Sr3AgIn, (001) film, about 11 Å thick ({110} on the underlying tetragonal axes)
functional: HISS
remark: doubtful
density of electronic states g(E) within roughly 0.2 eV on either side of the Fermi level: 0.716 states/eV per atom

BaY2Ag3 in P4/mmm, (110) surface, 10.5 Å film
functional: LDA
density of electronic states g(E) within roughly 0.2 eV on either side of the Fermi level: 0.823 states/eV per atom

HfPtNiIn, (110) film, about 9 Å thick, with Cd for the outermost In
functional: HSE06
density of electronic states g(E) within roughly 0.2 eV on either side of the Fermi level: 0.384 states/eV per atom

Nb2Cu in I4/mcm
functional: optB86b-vdW
density of electronic states g(E) within roughly 0.2 eV on either side of the Fermi level: 0.925 states/eV per atom

praseodymium titanium germanide (PrTiGe) in No. 129
functional: LDA
density of electronic states g(E) within roughly 0.2 eV on either side of the Fermi level: 4.149 states/eV per atom
DOS spin polarization near EF: 72.47 %
largest on-site spin moment: 2.033 μ_B

YPd₂ZnGa₂ intermetallic in No. 164
functional: HISS
density of electronic states g(E) within roughly 0.2 eV on either side of the Fermi level: 0.343 states/eV per atom

palladium gold tin antimonide (PdAuSn₆Sb₂), thin film exposing the (100) face, about 12 Å thick (on the ordered crystal's own axes), with In for the outermost Sn
functional: HSE06
remark: doubtful: the cells may differ in a second way, such as a distortion that only some of them made, so their differences needn't come from the stated change
density of electronic states g(E) within roughly 0.2 eV on either side of the Fermi level: 0.344 states/eV per atom

CaLa₄Y intermetallic in No. 123, (101) facet, 10.7 Å film
functional: r²SCAN+SOC
density of electronic states g(E) within roughly 0.2 eV on either side of the Fermi level: 1.478 states/eV per atom